Simulation summary

Task: estimate the BEEF-vdW on rev-vdW-DF2 geometries result for an ordered monolayer of the carboxylic acid C5H10O2 (R-COOH → RCOO* + ½ H2, R = butyl) on bare TiC(100) surface (packing density 5.36 molecules/nm², 1 per supercell) (remark: this kind of calculation missed its lab check; such changes were mostly too negative).
Answer: coating-induced work function change -0.20 eV

Q: What does rev-vdW-DF2 give for an ordered monolayer of the carboxylic acid C11H5F17O2 (R-COOH → RCOO* + ½ H2, R = 1H,1H,2H,2H-perfluorodecyl) on adsorbate-free Ti(0001) surface (packing density 2.69 molecules/nm², 1 per supercell) (remark: this kind of calculation missed its lab check; r2SCAN+rVV10's magnetism here may be an artefact; such changes were mostly too negative; a carboxylate has bent over, and binds through its carbon too; without spin, though the layer may be magnetic)?
A: The coating-induced work function change is -0.85 eV.

Task: estimate the r2SCAN+rVV10 on rev-vdW-DF2 geometries result for an ordered monolayer of the alcohol C4H10O (R-OH → RO* + H*, R = butyl, H* on a surface anion) on bare β-Ga₂O₃(010) (packing density 1.46 molecules/nm², 1 per supercell) (remark: this kind of calculation missed its lab check; such changes were mostly too negative; includes a rearrangement of the surface).
Answer: work function change upon coating (vacuum level shift, no band bending) -0.13 eV

Task: estimate the optB88-vdW on rev-vdW-DF2 geometries result for an ordered monolayer of the amine C8H19N (R-NH2 → RNH2*, R = octyl) on bare AlN(101̄0) surface (packing density 4.32 molecules/nm², 2 per supercell) (remark: this kind of calculation missed its lab check; such changes were mostly too negative; protons moved, so the layer isn't quite the equation's product).
Answer: work function change upon coating (vacuum level shift, no band bending) -0.28 eV